Calculated properties

barium strontium magnesium oxide Ba$_{2}$SrMg$_{3}$O$_{6}$ (space group C2) by DFT (PBEsol) => bulk modulus B$_{0}$ 87 GPa
Zr2Sn2FeNi (space group P4212) by PET-OMat-S (machine-learned potential) => bulk modulus B$_{0}$ 114 GPa
ordered In$_{0.8}$Al$_{0.2}$P$_{0.8}$Sb$_{0.2}$ (space group Imm2) by DFT (PBEsol) => bulk modulus B$_{0}$ 64 GPa
zirconium titanium vanadium nitride Zr$_{3}$TiVN$_{5}$ (space group Imm2) by MACE-MPA-0 (machine-learned potential) (remark: not the ground state) => bulk modulus B$_{0}$ 237 GPa
lanthanum palladium silicide LaPdSi (space group I4$_{1}$md) by PET-OMAD-S (machine-learned potential) => bulk modulus B$_{0}$ 95 GPa
hafnium niobium telluride HfNb$_{2}$Te$_{6}$ (space group C2/m) by rVV10 => bulk modulus B$_{0}$ 36 GPa
FeCoPt2 (space group Cm) by DFT (PBEsol) => bulk modulus B$_{0}$ 241 GPa
Al3PAs2 (space group Cmc21) by SevenNet-0 (machine-learned potential) => bulk modulus B$_{0}$ 77 GPa
Mg-La-Hg-Sn compound Mg$_{2}$La$_{4}$HgSn (space group Pmmm) by DFT (PBEsol) => bulk modulus B$_{0}$ 45 GPa
TiCoAl2 (space group R3m) by MACE-MPA-0 (machine-learned potential) => bulk modulus B$_{0}$ 110 GPa
Hf-Zr-Ga compound HfZr$_{2}$Ga$_{2}$ (space group P4/mbm) by DFT (PBEsol) => bulk modulus B$_{0}$ 126 GPa
titanium rhodium sulfide Ti$_{2}$RhS$_{4}$ (space group C2/m) by PET-MAD-S 1.6 (machine-learned potential) => bulk modulus B$_{0}$ 97 GPa
ordered In$_{0.25}$Al$_{0.25}$Ga$_{0.5}$P$_{0.75}$Sb$_{0.25}$ (space group Pm) by PET-OMAD-S (machine-learned potential) => bulk modulus B$_{0}$ 66 GPa
ordered In$_{0.75}$Ga$_{0.25}$Te$_{0.625}$Se$_{0.125}$S$_{0.25}$ (space group Cm) by MACE-MPA-0+D3(BJ) (machine-learned potential) => bulk modulus B$_{0}$ 23 GPa
TiNbTa8Mo2 (space group P-1) by DFT (PBEsol) => bulk modulus B$_{0}$ 206 GPa
Ru4Pt (space group P63/mmc) by SevenNet-l3i5 (machine-learned potential) => bulk modulus B$_{0}$ 295 GPa
hafnium selenide HfSe$_{4}$ (space group P4/mcc) by DFT (PBEsol) => bulk modulus B$_{0}$ 38 GPa
CaPt3P (space group I4mm) by PET-OMat-S (machine-learned potential) => bulk modulus B$_{0}$ 138 GPa
Co-Cu-Pd compound CoCu$_{2}$Pd$_{6}$ (space group Immm) by EAM (force field) => bulk modulus B$_{0}$ 180 GPa
Mg2Ir3Sb (space group P-3m1) by DFT (PBEsol) => bulk modulus B$_{0}$ 182 GPa
Ca-Cu-Zn compound CaCu$_{4}$Zn$_{2}$ (space group I4/mmm) by PET-OMAD-S (machine-learned potential) => bulk modulus B$_{0}$ 93 GPa
Pt4Ag2Se3S3 (space group P3m1) by SOGGA => bulk modulus B$_{0}$ 74 GPa
Sr2Pt2GaAl (space group Ibam) by DFT (PBEsol) => bulk modulus B$_{0}$ 61 GPa
BaSe3 (space group Cmcm) by PET-OMat-S (machine-learned potential) => bulk modulus B$_{0}$ 17 GPa